Calculated properties

orthorhombic CaLaCuSe₂Te (Cmcm, #63), Cl_Te, 1 in 6 by hybrid DFT (HSE06) (remark: doubtful: it includes the strain energy of another functional's geometry) → substitution energy 0.16 eV
rhombohedral BaReF₆ (112̄0) (R3̄m, #166), 7.5 Å film by hybrid DFT (HSE06) → ⟨dNN⟩ 2.050 Å, slab thickness between the outermost nuclei 6.450 Å, smallest interatomic separation 1.929 Å
orthorhombic WReSSe₃ (Pmn2₁, #31), sheet, 2 layers by rVV10 (remark: doubtful: the cells may differ in a second way, such as a distortion that only some of them made, so their differences needn't come from the stated change) → work function Φ 4.48 eV
monoclinic ordered Cs₀.₅Rb₀.₂₅K₀.₂₅CdSb (C2/m, #12) by PET-MAD-S 1.6 (machine-learned potential) → polycrystalline shear modulus in the Voigt-Reuss-Hill approximation 16.50 GPa, Young's modulus (Voigt–Reuss–Hill average) 39.89 GPa, ω_max(Γ) of the simulation cell 161.2 cm⁻¹, energy of mixing ΔE_mix (reference states: CsKCd₂Sb₂ and CsRbCd₂Sb₂, both in space group P3̄m1) 1.685 meV atom⁻¹, ν (Hill average) 0.209, polycrystalline P-wave velocity 3.059 km/s
cubic NaSr₄B₃N₆ (Im3̄m, #229), Srᵢ⁰, 28-atom cell, from the pure elements by hybrid DFT (HSE06) (remark: doubtful: it includes the strain energy of another functional's geometry) → E_form 6.14 eV
tetragonal MgY₂Ga₂ (P4/mbm, #127) by r²SCAN+rVV10 → computed bandgap 0.00 eV
ScPd5Ag2 (I4/mmm), (100) surface, 4.0 Å film by DFT (r2SCAN) → ⟨dNN⟩ 2.679 Å, slab thickness between the outermost nuclei 2.062 Å, smallest interatomic separation 2.592 Å
BeNaAgSnSe4 (I-4) by DFT (PBEsol) → E_form -0.49 eV per atom